Calculated properties

compound & symmetry & system & method & remark & result \\
\hline
tungstia (WO$_{3}$) & Amm2, No. 38 & - & DFT-LDA & - & net magnetic moment μ 0.0 μB per atom \\
CrSnAsO$_{6}$ & P4$_{2}$nm, No. 102 & - & r2SCAN+U & - & largest atom-resolved magnetic moment 2.43 Bohr magnetons; μ_0M_s 0.00 T; energy by which FM order is favored over the best competing order -1 meV per magnetic atom \\
Cd$_{3}$Zn$_{7}$Al$_{4}$Se$_{15}$ & Cm, No. 8 & - & r2SCAN meta-GGA & - & mass density 4.83 g cm⁻³; E$_{hull}$ (compound itself excluded from the hull) 45 meV/atom; cohesive energy E$_{c}$ 3.11 eV atom⁻¹ \\
PbSbF$_{7}$ & P-1, No. 2 & ion: F, by: vacancy, directions: 1 & a search for hops corrected in HSE06 (with a learned potential, which alone relaxed some or all structures) & here with no correction for the supercell's size & E$_{m}$(V_F) along the lowest-barrier path (HSE06) 0.17 eV \\
Y$_{2}$BiO$_{2}$ & P-3m1, No. 164 & (01-11) surface & r2SCAN meta-GGA & - & adsorption energy of the undissociated H$_{2}$ molecule with the r²SCAN meta-GGA -0.09 eV \\
YZrRe$_{3}$Os & P-6m2, No. 187 & (21-30) surface & r2SCAN meta-GGA & - & surface energy per unit area 2.6 J/m2 \\
niobium(II) oxide (NbO) & Pm-3m, No. 221 & - & r2SCAN+rVV10 & - & net magnetic moment μ 0.0 μB per atom \\
monoclinic lithium zirconium oxide & - & - & HSE06 hybrid DFT & - & net magnetic moment μ 0.0 μB per atom \\
Cu$_{2}$Au$_{3}$Al$_{12}$Si & C2/m, No. 12 & - & r2SCAN meta-GGA & - & elastic shear modulus 55 GPa; Young modulus 141 GPa \\
HfSn$_{2}$O$_{6}$ & P4$_{2}$/mnm, No. 136 & - & r2SCAN meta-GGA & - & elastic shear modulus 101 GPa; Young modulus 262 GPa \\
RbTl$_{3}$V$_{2}$O$_{7}$ & P-3m1, No. 164 & - & r2SCAN meta-GGA & - & net magnetic moment μ 0.0 μB per atom \\
Cs$_{3}$Ga$_{3}$C$_{16}$ & P6/mmm, No. 191 & - & r2SCAN+rVV10 & - & mass density 3.46 g cm⁻³; E$_{hull}$ (compound itself excluded from the hull) 52 meV/atom; cohesive energy E$_{c}$ 6.19 eV atom⁻¹; density of states at the Fermi level 0.30 per eV per atom \\
CaMgCd$_{2}$Te$_{4}$ & I-4, No. 82 & - & HSE06 hybrid DFT & - & theoretical smallest valence-to-conduction band separation at the same k-point 2.49 eV \\
lanthanum disilicide (LaSi$_{2}$) & P6/mmm, No. 191 & (11-22) surface & r2SCAN meta-GGA & - & vacuum work function 3.5 eV \\
KWO$_{3}$ & Pn-3, No. 201 & - & r2SCAN+rVV10 & - & theoretical band gap 0.9 eV \\
ScVO4 & Cmcm & (010) surface & r2SCAN+rVV10 & about 0.7 eV less on a face of like energy & E$_{vac}$ − E$_{VBM}$ (semilocal DFT) 8.87 eV; electron affinity E$_{ea}$ calculated with a semilocal XC functional 5.43 eV \\